Computed values

| Compound | Space group | Functional | Remark | Energy of formation [eV/atom] | observed |
|---|---|---|---|---|---|
| Cs2ZrBr3I3 | R3m | SevenNet-l3i5 (machine-learned potential) | - | -1.58 | - |
| GeSi4C4Sn | P3m1 | PBEsol | - | 0.23 | - |
| Ni2AgSn | Fm-3m | PBEsol | - | -0.10 | - |
| Ga2BP3 | P3m1 | LDA | - | -0.22 | - |
| Ga2AuBi3 | P6/mmm | PBE | - | 0.09 | - |
| HfWO4 | I-4m2 | PBEsol | - | -2.52 | - |
| Fe2P | P-62m | PBE | doubtful: it includes the strain energy of another functional's geometry | -0.41 | formation enthalpy = -160.2 kJ/mol (298 K) |
| HfNbO4 | R-3m | PBE | doubtful: it includes the strain energy of another functional's geometry | -2.89 | - |
| Cs2RbFeF5 | P4/mbm | PBE+U | - | -2.76 | - |
| ordered Li6W0.5Mo0.5N4 | P-4m2 | PET-OMat-S (machine-learned potential) | - | -0.83 | - |
| Sn3SSe5 | P3m1 | PBEsol | doubtful: it includes the strain energy of another functional's geometry | -0.36 | - |
| YInGa2N4 | Cm | PET-OMat-S (machine-learned potential) | - | -0.34 | - |
| Li2Ti2MnO7 | P21/m | PBE+U | - | -2.78 | - |
| ordered Sc0.5In0.5N | C2/m | PBEsol | - | -0.93 | - |
| GaAlSe3 | C2/m | rev-vdW-DF2 | doubtful: it includes the strain energy of another functional's geometry | -0.64 | - |
| Sr3As4 | Fdd2 | PBEsol | - | -0.96 | - |
| CaPb2 | P63/mmc | r²SCAN | - | -0.40 | - |
| ZnAl2CGe | P3m1 | PET-OMAD-S (machine-learned potential) | - | 0.28 | - |
| NiAsS | Immm | PET-OMat-S (machine-learned potential) | - | -0.05 | - |
| Sc4Ga3N7 | Cm | r²SCAN | doubtful: it includes the strain energy of another functional's geometry | -1.30 | - |
| ordered PdGe0.5Si0.5 | Pmc21 | PBEsol | - | -0.55 | - |
| MgAl2ZrO6 | Imm2 | LDA | doubtful: it includes the strain energy of another functional's geometry | -3.48 | - |
| KCrBi2O7 | C2 | PBEsol | - | -1.29 | - |
| MnCuB8 | C2/m | PBEsol | - | 0.13 | - |
| Sc2YAlO6 | R3 | PBEsol | doubtful: it includes the strain energy of another functional's geometry | -3.42 | - |
| SnSSe | P2/m | PBE+D3(BJ) | - | -0.45 | - |
| AgZn5AlSn | R3m | PBE+D3(BJ) | - | 0.11 | - |
| Ta4MoC5 | R-3m | SCAN | doubtful: it includes the strain energy of another functional's geometry | -0.46 | - |
| PdNi3Ge2Si2 | Pm | PBE | - | -0.40 | - |
| ReMoSe4 | P21/m | SCAN | doubtful: it includes the strain energy of another functional's geometry | -0.41 | - |
| KW3O9 | P6mm | PBE | - | -2.18 | - |
| In4Al2B2Sb3As5 | C2 | r²SCAN | - | -0.11 | - |